{"formula": "HfTa3C4", "sg": "Pm-3m", "xc": "LDA", "remark": "doubtful: it includes the strain energy of another functional's geometry", "formation energy [eV/atom]": -0.76}
{"formula": "tetragonal Zn3MgO4", "sg": "I-42m, No. 121", "case": "ε_biax = -0.75% in the (100) plane", "xc": "GGA-PBE", "lattice constant c [Å]": 9.170, "calculated density [g/cm³]": 4.809, "mean nearest-neighbor separation [Å]": 1.989, "smallest first-neighbour distance of oxygen [Å]": 1.981, "d_max from O to its first coordination shell [Å]": 2.004, "strain component in the direction normal to (100) [%]": 1.084}